[r²SCAN] Ta2MoAlN2 (P4/nmm): unit-cell parameter a = 3.070 Å, c-axis length = 15.51 Å
[r²SCAN] orthorhombic In₅NAs₄ (Imm2, No. 44): unit-cell parameter a = 4.151 Å, lattice parameter b = 20.99 Å, c-axis length = 5.823 Å
[r²SCAN] monoclinic Al₅Ga₃As₆Sb₂ (Cm, No. 8), substitutional tin impurity at the antimony site (Sn_Sb) (next to 3 Al and 1 Ga), 1/6 substitution: unit-cell parameter a = 7.079 Å, lattice parameter b = 4.090 Å, c-axis length = 27.05 Å, ⟨d⟩ from the doped site to its 4 NNs = 2.595 Å, change in average atomic volume = -0.053 %
[r²SCAN+rVV10] ReI3 (P21/m), Mo substituting for Re (7-fold site), 1 in 6: unit-cell parameter a = 8.823 Å, lattice parameter b = 11.48 Å, c-axis length = 9.254 Å, ⟨d⟩ from the doped site to its 7 NNs = 2.721 Å, change in average atomic volume = -0.005 %
[r²SCAN] Ti2V2Ir (I4/mmm): unit-cell parameter a = 3.062 Å, c-axis length = 15.47 Å, D_calc = 8.921 g cm⁻³, average nearest-neighbor distance = 2.628 Å, shortest interatomic distance d_min = 2.539 Å
[HSE] monoclinic BiBa₂KO (C2/m, No. 12): unit-cell parameter a = 5.425 Å, c-axis length = 5.336 Å, D_calc = 5.695 g cm⁻³, average nearest-neighbor distance = 2.913 Å, average distance d_avg from Bi to the 12 nearest atoms = 3.815 Å
[r²SCAN] ScCu5 (P6/mmm), Pd substituting for Cu (6-fold site), 6.67% Pd: unit-cell parameter a = 4.839 Å, c-axis length = 4.108 Å, ⟨d⟩ from the doped site to its 6 NNs = 2.539 Å, change in average atomic volume = 1.555 %
[r²SCAN] monoclinic Mg₂C₃ (C2/m, No. 12), substitutional aluminum impurity at the magnesium site (Al_Mg), 1/24 substitution: unit-cell parameter a = 4.703 Å, lattice parameter b = 4.654 Å, c-axis length = 5.104 Å, ⟨d⟩ from the doped site to its 6 NNs = 2.236 Å, change in average atomic volume = -0.437 %
[r²SCAN] monoclinic Ti₄Zr₃HfN₄ (Pm, No. 6): unit-cell parameter a = 5.165 Å, lattice parameter b = 3.162 Å, c-axis length = 10.38 Å
[r²SCAN] triclinic Sn₄Mg₂Sr (P1̄, No. 2), substitutional germanium impurity at the tin site (Ge_Sn) (site 4 of 4), 1/16 substitution: unit-cell parameter a = 6.463 Å, lattice parameter b = 6.927 Å, c-axis length = 9.053 Å, ⟨d⟩ from the doped site to its 12 NNs = 3.289 Å, change in average atomic volume = -1.317 %
[r²SCAN+D3(BJ)] monoclinic Mo₄S₂Se₅Te (Pm, No. 6), substitutional vanadium impurity at the molybdenum site (next to 2 S, 3 Se and 1 Te), 1/16 substitution: unit-cell parameter a = 5.712 Å, lattice parameter b = 3.302 Å, c-axis length = 12.95 Å, ⟨d⟩ from the doped site to its 6 NNs = 2.467 Å, change in average atomic volume = -0.571 %
[r²SCAN] orthorhombic AlInCu₂O₄ (Imm2, No. 44), substitutional gallium impurity at the indium site (Ga_In), 1/4 substitution: unit-cell parameter a = 3.022 Å, lattice parameter b = 22.75 Å, c-axis length = 5.319 Å, ⟨d⟩ from the doped site to its 6 NNs = 2.020 Å, change in average atomic volume = -2.806 %